{"formula": "tantalum hemicarbide (Ta2C)", "sg": "Pnma", "xc": "AM05", "N(E) within ~0.4 eV of EF [states/eV per atom]": 0.259}
{"formula": "Ba2SiSe4", "sg": "P21/m", "case": "tin incorporated on the silicon sublattice, 1 out of 4", "xc": "WC", "remark": "doubtful: it includes the strain energy of another functional's geometry", "energy of substitution [eV]": 1.0}
{"formula": "cubic Laves phase TiCr2", "case": "antimony incorporated on the titanium sublattice, dopant: Sb, 25%", "xc": "rev-vdW-DF2", "N(E) within ~0.4 eV of EF [states/eV per atom]": 0.720}
{"formula": "(10-10) LaScCu4 surface", "sg": "P6/mmm", "case": "film thickness 14.6 Å", "xc": "rev-vdW-DF2", "remark": "doubtful: it includes the strain energy of another functional's geometry", "E_surf [J/m²]": 1.4}